Computed values

We ran DFT-PBEsol on Ba3Ga4Si2 [C2/m] and found that its softest optical mode frequency at q = 0 (negative if unstable) is 51.50 cm⁻¹.
We ran PET-OMat-S (machine-learned potential) on Sc2SbSe [P-6m2] and found that its softest optical mode frequency at q = 0 (negative if unstable) is 126.4 cm⁻¹.
We ran MACE-MPA-0 (machine-learned potential) on Rh4NiIn5 [P4/mmm] and found that its softest optical mode frequency at q = 0 (negative if unstable) is 49.01 cm⁻¹.
We ran DFT-PBEsol on Co2Zn2Ga [P4/mbm] and found that its softest optical mode frequency at q = 0 (negative if unstable) is 86.88 cm⁻¹.
We ran DFT-PBEsol on Hf4ZnInC2 [P-6m2] and found that its softest optical mode frequency at q = 0 (negative if unstable) is 40.82 cm⁻¹.
When RhPtCu2 [R3m] is calculated with PET-OMAD-S (machine-learned potential), the softest optical mode frequency at q = 0 (negative if unstable) is 59.32 cm⁻¹.
We ran DFT-PBEsol on BaCaCu2Si2 [P-3m1] and found that its softest optical mode frequency at q = 0 (negative if unstable) is 79.26 cm⁻¹.
When ZrMoN2 [P31m] is calculated with PET-OMat-S+D3(BJ) (machine-learned potential), the softest optical mode frequency at q = 0 (negative if unstable) is 189.0 cm⁻¹.